{"formula": "fluorine-passivated β-Ga2O3(010) with 11.6 fluorine atoms per nm²", "case": "reaction Ga(NH2)2* + F* → Ga vacancy + GaF(NH2)2(g) at a top Ga atom (originally bonded to 3 F and 2 O), A = 1.37 nm² per surface cell", "xc": "ωB97M-V//r²SCAN+rVV10", "remark": "not checked against measurements; the surface is metastable, as it has a lower form", "desorption energy of the etch product [eV]": 6.15}
{"formula": "reaction Co(acac)2* → Co(CH3C(O)CHC(CH2)O)(acac)* + H* on Si-terminated CoSi2(111) precovered with 8.1 H per nm²", "case": "1.49 nm² cell, acac: acetylacetonate", "xc": "harmonic transition-state theory on rev-vdW-DF2", "remark": "this method missed its lab check on clean surfaces' barriers; the layer has a lower arrangement that the search missed; may be too fast, as any rise to the separated fragments isn't counted", "log10 of the forward rate constant in s⁻¹ (200 °C)": 8.4, "log10 of the forward rate constant in s⁻¹ (300 °C)": 9.4, "log10 of the forward rate constant in s⁻¹ (400 °C)": 10.2, "log10 of the reaction probability per collision from the gas (300 °C, if the layer doesn't block it)": 0.0}
{"formula": "a Si dangling bond (backed by three C) near the interface of SiO2 on 4H-SiC(11-20)", "case": "0.8 Å into the 4H-SiC from interface 1, total charge 0, reaction: Si-H + H2O → Si-OH + H2", "xc": "RPBE", "remark": "one path at one site in one model; the products have a lower arrangement; not checked against measurements", "energy of the final state relative to the neutral passivated site alone and H2O in the gas [eV]": 1.76}
{"formula": "Nb3Al (triniobium aluminide)", "sg": "Pm-3n", "case": "unsupported (111) film with a thickness of 0.64 nm, made, 9 atomic layers, symmetric Al termination", "xc": "r2SCAN", "remark": "not checked against measurements", "excess energy over the bulk crystal (0 K, surplus atoms referred to Al metal) [eV/atom]": 0.683, "excess energy per nominal surface area (0 K, surplus atoms referred to Al metal) [J/m²]": 1.98}
{"formula": "amorphous indium gallium zinc oxide with an atomic ratio of In:Ga:Zn = 1:4:1", "case": "Ga atom (neighbours O at 1.84, 1.88, 1.93, 1.94 and 2.17 Å; nearest metal Zn at 2.90 Å; 2.62 Å from the defect) at interstitial H (charge +1; as a hydroxyl; nearest metals Zn at 2.5 Å, Ga at 2.5 Å, Ga at 2.6 Å, Zn at 2.6 Å and Ga at 2.7 Å)", "xc": "r2SCAN", "remark": "not checked against measurements; a learned potential made the glass; without the cell's charged background, about 0.2 eV higher per unit of positive charge; with the core hole its sign may differ", "initial-state Ga 1s binding-energy shift (relative to its element's mean in the defect-free film) [eV]": 0.22, "initial-state Ga 1s binding-energy shift (relative to the same atom without the defect) [eV]": 0.39}
{"formula": "one nitrogen atom introduced into the amorphous W2C structure", "case": "over-barrier hopping only, averaged over simulation cells", "xc": "RPBE + harmonic transition-state theory on rescaled r²SCAN geometries and vibrations", "remark": "not checked against measurements; a most stable site has a host atom moved to another place, and a lower one may have been missed; the chain of hops may not join up in DFT; for H in metallic glasses such barriers are mostly above the measured ones; a learned potential made the glass; may be off by several orders of magnitude", "log10 of the diffusivity in m²/s (25 °C)": -49.0, "log10 of the diffusivity in m²/s (100 °C)": -40.4, "log10 of the diffusivity in m²/s (400 °C)": -25.3}
{"formula": "amorphous In-Ga-O with In:Ga = 1:2", "case": "In atom (neighbours O at 2.09, 2.10, 2.14, 2.18, 2.26 and 2.36 Å; nearest metal Ga at 2.92 Å), melt-quench model no. 8, without defects", "xc": "LAK ΔSCF on r²SCAN geometries", "remark": "not checked against measurements; a learned potential made the glass", "core-level In 3d binding-energy shift (relative to its element's mean in the defect-free film) [eV]": -0.35}
{"formula": "cubic Y2O3", "sg": "Ia-3", "case": "Cu on Y's site, on the Y site with 6 O neighbours at a mean 2.28 Å, net spin 2 μB at charge 0 and 1 μB at charge -1, in a metastable form at charge -1", "xc": "r2SCAN", "remark": "such barriers missed their lab check, and real ones can be far lower", "Marcus capture barrier (electron capture at charge 0) [eV]": 1.06}
{"formula": "diamond cubic silicon", "sg": "Fd-3m", "case": "Se at a substitutional site next to Se at a substitutional site, charge +1, spin 1/2, about D3d symmetry, nucleus: Se with 3 Si at 2.40 Å, part of the defect, 2.4 Å from the atom with the most spin, mean of 2 alike", "xc": "HSE06", "remark": "probably depends on the cell's size; sensitive to the k-mesh; the isotropic part lacks core polarization; in a test radical the isotropic part was over 25% off the all-electron value", "principal ⁷⁷Se hyperfine value (smallest in size) [MHz]": 602, "principal ⁷⁷Se hyperfine value (middle in size) [MHz]": 602, "principal ⁷⁷Se hyperfine value (largest in size) [MHz]": 619}
{"formula": "MgZnSe2", "sg": "P-4m2", "case": "Y atom occupying a Mg lattice site, ordered alloy, elemental reference states for all atomic chemical potentials", "xc": "HSE06", "remark": "a hybrid suits this metal reservoir poorly; not checked against measurements", "formation energy with Fermi level in mid gap [eV]": -0.96, "most stable charge with Fermi level in mid gap [e]": 1, "formation energy with Fermi level at valence band top (charge +1) [eV]": -2.43}
{"formula": "GaN capped with Si3N4 on its polar surfaces", "case": "N atom (bonded to 2 Si at 1.63 to 1.65 Å with an angle of 118°; 2.8 Å from the defect's centre; 3.5 Å into the amorphous Si3N4 from the interface at the Ga face (0001) of GaN) at an N vacancy (charge 0; spin moment 1 μB; 5.1 Å into the amorphous Si3N4 from the interface at the Ga face (0001) of GaN) in a stack", "xc": "HSE06", "remark": "one small model of the interface; includes a wider rearrangement of the stack; atoms move off their sites; a lower structure may be missing", "intrinsic-atomic-orbital (IAO) charge of N (ground state) [e]": -1.17}
{"formula": "nitrogen vacancy near the Al2O3/GaN(0001) interface", "case": "0.9 Å from the Al2O3/N-face GaN(000-1) interface (interface 2), on the GaN side", "xc": "TASK", "remark": "one site in one model; includes a wider rearrangement of the stack; a lower state of another sort isn't counted; the same calculation in HSE06 missed its lab check", "transition level above valence band of GaN (+3/+1) [eV]": 0.08}
{"formula": "anatase cell of 12 TiO2 units with 2 Zn and 4 Sb occupying Ti positions", "case": "lowest arrangement found, stress-free, space group Cc, the ideal anatase cell's axes a ≤ b", "xc": "PBEsol on r²SCAN+rVV10 geometries", "remark": "not checked against measurements", "mean Born effective charge of Sb along a [e]": 5.46, "mean Born effective charge of Sb along b [e]": 5.22, "mean Born effective charge of Sb along c [e]": 4.88, "mean Born effective charge of O along a [e]": -2.44, "mean Born effective charge of O along b [e]": -2.48, "mean Born effective charge of O along c [e]": -2.31}
{"formula": "am-InGaZnO4 with a surface OH concentration of 6.9 per nm²", "case": "C atom (in C2H5Al; bonded to 2 H, C and Al) of the adsorbed product of the step O-H* + O-AlEt2* → (O)2AlEt* + C2H6 (earlier: AlEt3 monomer binds at O-H and loses Et as C2H6), areal coverage of 0.86 per square nanometer", "xc": "PBEsol ΔSCF on r²SCAN+rVV10 geometries", "remark": "not checked against measurements; one small patch, and a learned potential made the glass; the surface is metastable, as it has a lower form; the product may have lower forms", "core-level C 1s binding-energy shift (relative to C bonded to 2 H, C and Al in gaseous AlEt3) [eV]": -1.62}
{"formula": "gaseous PCl2(NCO)", "case": "name: dichloro(isocyanato)phosphine", "xc": "binary-encounter-Bethe (BEB) theory on Hartree-Fock orbitals with an ωB97M-V threshold", "remark": "this method missed its lab check", "peak total electron-impact ionization cross section [Å²]": 12.5}
{"formula": "B1 magnesium oxide", "case": "N atom occupying an O lattice site next to a Ti atom occupying a Mg lattice site, charge -1, spin 1, about C2 symmetry, nucleus: Ti with 1 N at 2.08 Å and 5 O at 2.19 to 2.20 Å, part of the defect and with the most spin", "xc": "HSE06", "remark": "transition-metal guests' couplings missed their lab check; much of the isotropic part may be the PAW potential's error; the orbital term is left out, and may be large", "principal ⁴⁷Ti hyperfine value (smallest in size) [MHz]": 26.4, "principal ⁴⁷Ti hyperfine value (middle in size) [MHz]": 43.9, "principal ⁴⁷Ti hyperfine value (largest in size) [MHz]": 45.3, "core-polarization part of the isotropic ⁴⁷Ti hyperfine coupling [MHz]": 49.4}
{"formula": "amorphous indium gallium zinc oxide with an atomic ratio of In:Ga:Zn = 3:1:1", "case": "O atom (bonded to 4 In at 2.15 to 2.26 Å), melt-quench model no. 7, without defects", "xc": "r2SCAN", "remark": "such values missed their lab check; a learned potential made the glass", "quadrupole coupling C_Q of ¹⁷O [MHz]": -1.79, "field-gradient asymmetry η": 0.30}
{"formula": "Zn/Mo co-substituted wurtzite GaN with cation-site fractions of 25% Zn and 8.33% Mo", "case": "fully relaxed, one Ga32Zn12Mo4N48 SQS, lowest unconstrained polarization switching pathway found for 48 f.u.", "xc": "PBEsol", "remark": "not checked against measurements; an electronic state is unsure; a structure has almost no gap, so the k-mesh may be too coarse", "switching barrier [meV per formula unit]": 94.1}
{"formula": "As-doped wurtzite AlN (2.08% anion substitution)", "case": "no applied stress, Al48N47As supercell, polarization reversed uniformly by way of the layered hexagonal phase", "xc": "r2SCAN", "remark": "not checked against measurements", "switching barrier [meV per formula unit]": 259.2, "energy of the reversed state relative to the start, with the dopants left in place [meV per formula unit]": 0.0, "spontaneous polarization (half the charge switched along c) [μC/cm²]": 132.8}
{"formula": "4H-silicon carbide", "case": "C antisite on the Si site next to a Mg atom occupying a Si lattice site, 4H polytype, q = 0, S = 1, h and k sites of the Si sublattice, near-C1 symmetry", "xc": "PBEsol on HSE06 geometries", "remark": "the ground state is unsure", "net spin on all the C atoms [electrons]": 1.81, "net spin on all the Mg atoms [electrons]": 0.05, "net spin on all the Si atoms [electrons]": 0.14}
{"formula": "the reactant complex of the gas-phase insertion Ta(CH3)3Cl2 + SiHCl → Ta(SiHCl2)(CH3)3Cl", "case": "singlet", "xc": "r²SCAN-D4//ωB97X-D3(BJ)", "remark": "not checked against measurements", "enthalpy at 298 K relative to the separated reactants [kJ/mol]": -84.3}
{"formula": "dissociation of adsorbed SiBrCl to adsorbed SiCl and Br on Sc/Si-terminated ScSi(010) (unit cell with c < a < b)", "xc": "r²SCAN+rVV10//rev-vdW-DF2", "remark": "the same calculation in rev-vdW-DF2 missed its lab check; the saddle is mainly another motion than the bond's breaking", "activation barrier from the adsorbed reactant [eV]": 0.00}
{"formula": "F/AlN(0001) at θ = 0.75 F per surface Al", "case": "surface Al atom (bonded to 3 N, and to Br of the adsorbate; 1.8 Å below the adsorbate-free surface's top heavy atom) beside intact adsorbed HBr, areal coverage of 1.00 per square nanometer", "xc": "r²SCAN ΔSCF on r²SCAN+rVV10 geometries", "remark": "its lab check passed, but had no case like this; the slab has an unscreened polarization field; at best metastable, as a reacted form is lower; a bond of the surface opens", "final-state (screening) part of the Al 2p3/2 shift (relative to the substrate's own line) [eV]": 0.08}
{"formula": "bare (100)-oriented TiN surface", "case": "ordered monolayer of the alcohol C8H18O (R-OH → RO* + ½ H2, R = octyl), 3.2 molecules/nm², 2 per cell", "xc": "r²SCAN+rVV10 on rev-vdW-DF2 geometries", "remark": "this kind of calculation missed its lab check; such changes were mostly too negative", "change in work function on coating [eV]": 0.48}
{"formula": "LuCu2", "sg": "Imma", "xc": "r²SCAN+SOC", "remark": "not checked against measurements", "ballistic conductance per area (across the (001) plane) [×10¹⁵ S/m²]": 0.520, "ballistic conductance per area (across the (100) plane) [×10¹⁵ S/m²]": 0.760, "ballistic conductance per area (across the (010) plane) [×10¹⁵ S/m²]": 0.523, "ballistic conductance per area (across the (110) plane) [×10¹⁵ S/m²]": 0.747, "ballistic conductance per area (across the (101) plane) [×10¹⁵ S/m²]": 0.708, "ballistic conductance per area (across the (011) plane) [×10¹⁵ S/m²]": 0.525}
{"formula": "fcc Cu Σ7(111) twist GB with a solute H atom", "case": "solute coverage of one atom per 1.16 nm²", "xc": "PBEsol", "remark": "the same calculation in r2SCAN missed its lab check", "segregation energy from an interstitial site in bulk Cu (negative if bound) (most stable site) [eV]": -0.16}
{"formula": "amorphous indium gallium zinc oxide with an atomic ratio of In:Ga:Zn = 1:3:2", "case": "O atom (bonded to 2 Ga and 1 Zn; 3.62 Å from the defect) at interstitial H (charge -1; as H on metal; nearest metals Ga at 1.8 Å, Zn at 1.8 Å, Zn at 2.8 Å, In at 2.9 Å and Ga at 3.1 Å)", "xc": "r2SCAN", "remark": "such values missed their lab check; a learned potential made the glass; usually not the lowest form at this charge", "quadrupole coupling C_Q of ¹⁷O [MHz]": 4.18, "field-gradient asymmetry η": 0.55}
{"formula": "TiF4(ads) → TiF3(ads) + F(ads) on Al-terminated Al3Ti(110), C2H5-precovered at 5.7 nm⁻²", "case": "lateral cell area: 1.4 nm²", "xc": "rev-vdW-DF2", "remark": "the barrier may be too high, as the path starts above the reactants' lowest state; the saddle has no imaginary mode on a rigid slab; the layer rearranges into a higher form than its reference, and a lower one may exist", "Ti-F distance in the transition state (breaking bond) [Å]": 2.34, "net Bader charge on the adsorbate in the transition state [e]": -2.17, "zero-point correction to the forward barrier [eV]": -0.02}
{"formula": "amorphous In-Zn-O with In:Zn = 2:1", "case": "O atom (bonded to 3 In; to 4 In without the defect; 2.00 Å from the defect) at an O vacancy (charge +2; the missing O was bonded to 3 In; nearest metals In at 2.0 Å, In at 2.0 Å, In at 2.2 Å, In at 3.4 Å and In at 3.4 Å)", "xc": "r2SCAN", "remark": "not checked against measurements; a learned potential made the glass; without the cell's charged background, about 0.2 eV higher per unit of positive charge; with the core hole its sign may differ", "initial-state O 1s binding-energy shift (relative to its element's mean in the defect-free film) [eV]": 0.00, "initial-state O 1s binding-energy shift (relative to the same atom without the defect) [eV]": 0.21}
{"formula": "Si2H6 adsorbate on the silicon-terminated (10-12) face of TaSi2 already covered by 11.8 additional silicon atoms per square nanometer", "case": "lateral cell area: 1.53 nm²", "xc": "optB88-vdW//rev-vdW-DF2", "remark": "the same calculation in rev-vdW-DF2 missed its lab check on clean surfaces; an adsorbate has partly split; it may split as it lands; it binds differently on the clean surface", "change in adsorption energy from the clean surface (positive if weaker) [eV]": 0.61}
{"formula": "amorphous In-Ga oxide (In:Ga = 1:1)", "case": "O atom (bonded to 1 In and 3 Ga; 3.38 Å from the defect) at an O vacancy holding two H (charge 0; as two H on metals; the missing O was bonded to 3 In and 1 Ga; nearest metals In at 1.9 Å, In at 2.1 Å, Ga at 2.4 Å, In at 2.5 Å and In at 3.9 Å)", "xc": "HSE06 on r²SCAN geometries", "remark": "such values missed their lab check; a learned potential made the glass", "quadrupole coupling C_Q of ¹⁷O [MHz]": 3.61}
{"formula": "gas-phase ligand exchange between In(CH3)2F and Al(CH3)3 to form In(CH3)3 and Al(CH3)2F", "xc": "ωB97X-D3(BJ)", "reaction entropy at 298 K and 1 bar [J/(mol K)]": 13.3, "zero-point contribution to the reaction enthalpy [kJ/mol]": 0.2}